r2SCAN gives La2Ir2Sn (C2/c, #15) an Im ε_inter at ħω = 0.5 eV of 62, an Im ε_inter at ħω = 0.75 eV of 34, an Im ε_inter at ħω = 1 eV of 32, an Im ε_inter at ħω = 1.25 eV of 25, an Im ε_inter at ħω = 1.5 eV of 22 and an Im ε_inter at ħω = 2 eV of 19.

r2SCAN predicts that CuGe12Si16P3 (P1, #1) has an elastic tensor component C44 of 57.8 GPa, an elastic tensor component C55 of 65.5 GPa, an elastic tensor component C66 of 56.7 GPa, an elastic tensor component C14 of -1.9 GPa, an elastic tensor component C15 of -2.7 GPa and an elastic tensor component C16 of -13.2 GPa.

r2SCAN+U predicts that CuMgPtO4 (Imma, #74) has a volume of 11.1 Å^3/atom.

r2SCAN predicts that SrAuGa (Imm2, #44) has a rigidity modulus of 23.1 GPa, a Young's modulus (Y) of 60.5 GPa, a Poisson ratio (ν) of 0.31, a density of 8.21 g cm⁻³, a bulk modulus of 49.1 GPa and an A^U of 0.65.

r2SCAN+rVV10 gives Eu5Cd2Sb5F (Cmcm, #63) a Cd-site V_zz of 3.87 ×10²¹ V/m², an asymmetry parameter of the electric field gradient at Cd of 0.21, a F-site V_zz of 1.11 ×10²¹ V/m² and an asymmetry parameter of the electric field gradient at F of 0.14.

r2SCAN+rVV10 predicts that C18H15AlCl3P (P-1, #2) has an effective electron mass along a direction 15° from [010] of 5.3 m_0, an electron effective mass along a direction 26° from [1−1−1] of 11 m_0 and an electron effective mass at 21° from the normal to the bc plane of 24 m_0.

r2SCAN predicts that Nb14RhPt (Cmmm) has an Im ε_inter at ħω = 0.5 eV of 137, an Im ε_inter at ħω = 0.75 eV of 90, an Im ε_inter at ħω = 1 eV of 62, an Im ε_inter at ħω = 1.25 eV of 47, an Im ε_inter at ħω = 1.5 eV of 35 and an Im ε_inter at ħω = 2 eV of 26.

r2SCAN gives Ac2HgPuO8 (P2/m) a convex hull distance ΔE_hull of 92 meV atom⁻¹, a cohesive energy of the solid of 5.26 eV atom⁻¹, a density of 8.64 g cm⁻³ and an E_form (SOC) of -2.530 eV atom⁻¹.